First-principles data

[r2SCAN] amorphous InGaZnO₄ quenched at 3 K/ps, Ga atom (bonded to 4 O; 3.73 Å from the defect) at interstitial H (charge +1; as a hydroxyl; nearest metals Ga at 2.2 Å, Zn at 2.4 Å, Zn at 2.4 Å, Zn at 2.5 Å and In at 2.7 Å) (remark: such values missed their lab check; a learned potential made the glass): ⁷¹Ga quadrupole coupling C_Q (eQV_zz/h) = -10.9 MHz, EFG asymmetry parameter η = 0.29
[ωB97M-V/SMD//B3LYP-D4] the aqueous cleavage of the Si-N bond of Si(NH2)3-NH2 (a cluster model of silicon nitride) by H3PO4, 2 further explicit waters, etchant at 1 mol/L, associative path (remark: this method missed its lab check; the change with temperature is unreliable; ωB97M-V's Si-N barriers are far below those from measured etch rates): ΔG‡ at 80 °C (maximum rise in G from the reactants or any prior minimum) = 43.3 kJ/mol, log10 of the per-bond transition state theory rate in s⁻¹ at 80 °C in 1 M etchant = 6.5, ΔG‡ at 160 °C (maximum rise in G from the reactants or any prior minimum) = 41.2 kJ/mol, log10 of the per-bond transition state theory rate in s⁻¹ at 160 °C in 1 M etchant = 8.0
[r2SCAN+rVV10] low-cristobalite SiO₂(101) carrying 4.9 single (Q³) SiOH groups per 100 Å², reaction B-O-H* + TiCl4 → B-O-TiCl3* + HCl (next cycle's ligand exchange; following O-H* + BCl3 → O-BCl2* + HCl and then O-BCl2* + H2O → O-BCl(OH)* + HCl and then O-BCl(OH)* + H2O → O-B(OH)2* + HCl; the grafted B is bonded to one O of the surface), 1.63 nm² cell: d(Ti–O) of the new bond in the product = 1.80 angstrom
[RPBE on r2SCAN geometries] cobalt disilicide (CoSi₂) (#225), Sc impurity, rich limits set by the pure elements or spontaneous vacancies, ignoring other compounds (remark: the same calculation in r2SCAN missed its lab check; this route is in doubt): equilibrium activation energy Q for diffusion via Co vacancies in the Co-rich limit, measured from its lowest-energy site = 5.69 eV, equilibrium activation energy for diffusion by the Co vacancy mechanism, relative to its most stable site (Si-rich limit) = 2.60 eV
[r2SCAN+rVV10] t-Hf₀.₅Zr₀.₅O₂ (110) slab in vacuum (P42/nmc, 6 cation layers), indexed on a 3.6 × 3.6 × 5.2 Å cell, Hf and Zr in alternate planes, with 1 H2O taken up on each face per 26 Å² cell (remark: not checked against measurements; it may have no barrier to the lower form; only metastable): relative energy (vs. this slab's lowest-energy structure found) = 171 meV per cation
[r2SCAN+rVV10] Co_6 on clean RuO₂(110), lowest form found, unreacted with the surface (remark: this method missed its lab check; the slab's magnetism may be an artefact): binding energy per atom relative to isolated adatoms (positive = bound) = 0.43 eV, energy cost of splitting off one atom as an isolated adatom = 0.42 eV
[optB88-vdW//rev-vdW-DF2] CH₃OH(a) → CH₃O(a) + H(a) on the Mo(321) surface with a preadsorbed fluorine density of 10.8 atoms/nm², 1.11 nm² cell (remark: the same calculation in rev-vdW-DF2 missed its lab check on clean surfaces' barriers): forward activation barrier from the adsorbed reactant = 0.64 eV, reverse barrier height, E_b,rev, from products at infinite separation on the surface = 1.45 eV, difference in gas-referenced transition-state energy between the covered and clean surfaces (covered − clean) = 0.66 eV
[DLPNO-CCSD(T)/CBS//B3LYP-D4 plus ωB97M-V/SMD solvation] Si(OH)₃-NHSiH₃ + H₃O⁺ acid hydrolysis reaction in water (Si–N cleavage, silicon nitride cluster model), no further explicit waters, etchant at 1 mol/L, associative path (remark: this method missed its lab check; with so few waters the separated reactants lie too high, so the etchant seems too reactive): Gibbs energy change ΔG for forming the prereaction complex from the separated reactants at 25 °C = -29.6 kJ/mol, ΔG_IM relative to the sum of the isolated reactants (adduct intermediate, T = 25 °C) = -25.0 kJ/mol, Gibbs free energy of TS2 (Si–N bond cleavage) relative to the separated reactants at 25 °C = 27.4 kJ/mol, free energy of the product complex with respect to the isolated reactants at 25 °C = -89.0 kJ/mol
[RPBE] a 5-atom Sb cluster on Rh(111), unreacted with the surface (remark: the same calculation in r2SCAN+rVV10 missed its lab check): energy difference between heaped or upright and flat-lying structures (former minus latter) = 2.71 eV
[ωB97M-V//r2SCAN+rVV10] InF₃ surface with (011̄2) orientation, ligand transfer F* + AlCl(CH3)2 → Cl* + AlF(CH3)2, which hands Cl to a top In atom (originally bonded to 6 F; already with 2 Cl in place of as many F), 1.17 nm² cell (remark: not checked against measurements): E_ads of the reactant prior to reaction (more negative = stronger binding) = -2.31 eV
[PBEsol] ZrO₂ in the tetragonal P42/nmc structure with Gd replacing 12.5% of the cations, charge-balanced by vacancies on 3.12% of the O sites, clamped to the polar phase's (001) plane at -2% biaxial strain, in its own lowest orientation, one quasi-random Zr28Gd4O62 cell (remark: the same calculation in r2SCAN+rVV10 missed its lab check): energy relative to the monoclinic film = -34.6 meV per formula unit
[r2SCAN+rVV10//rev-vdW-DF2] dissociation of Ir(cyclo[C(CH₂)CHCHCHCH])(CHD)* into Ir(CHD)* and cyclo[C(CH₂)CHCHCHCH]* on the Ir(100) surface, chd: 1,3-cyclohexadiene (remark: the same calculation in rev-vdW-DF2 missed its lab check; an adsorbate's ring lies on the surface, and has nearly left its metal; the barrier may be far too high, as the path may not begin at the reactant's lowest pose): forward activation barrier from the adsorbed reactant = 1.19 eV
[optB88-vdW//rev-vdW-DF2] reaction Ru(dmbd)(CO)3* → Ru(dmbd)(CO)2* + CO* on Al-terminated RuAl(100) precovered with 4.3 C2H5 per nm², 1.61 nm² cell, dmbd: 2,3-dimethylbutadiene (remark: the same calculation in rev-vdW-DF2 missed its lab check on clean surfaces' barriers; the saddle has no imaginary mode on a rigid slab): forward activation barrier from the adsorbed reactant = 1.12 eV, apparent activation barrier, referenced to the gas-phase reactant = 0.32 eV
[HSE06 ΔSCF] HfO₂/SiO₂/Si₀.₇₅Ge₀.₂₅(001) (channel strained to Si), Hf atom (bonded to 7 O at 2.07 to 2.30 Å; 4.0 Å into the amorphous HfO2 from the SiO2/HfO2 interface nearest the channel's upper face) in a stack (remark: atoms' shifts narrowly missed their lab check; one small model of the interface; the alloy is an ordered stand-in; a final state kept from drawing electrons into an empty level; the frozen core made Hf's shifts 21% too large in test molecules): E_B − ⟨E_B⟩ for Hf 4f (average taken inside the amorphous HfO₂) = 0.06 eV
[CCSD(T)//ωB97X-D3(BJ)] gas-phase dissociative electron attachment e⁻ + LaCl2(OiPr) → LaCl2⁻ + OiPr (remark: not checked against measurements): thermochemical onset at 0 K = 3.72 eV
[HSE06 on r2SCAN geometries] excess Rh atom in non-crystalline GeSe₂, mean over cells' lowest sites (remark: not checked against measurements; a learned potential made the glass; the guest binds to a flaw of the glass in some cells; a charge between them is left out, as it didn't stay on the guest; inside a band): (+/3+) CTL above the VBM = -0.59 eV